Simulation summary

[r²SCAN+rVV10] SnCd7Se4Te4 (Pm), on the lattice of SnGe7Se4Te4: ⟨dNN⟩ = 2.795 Å, average distance from the Cd site to its 3 nearest neighbors = 2.856 Å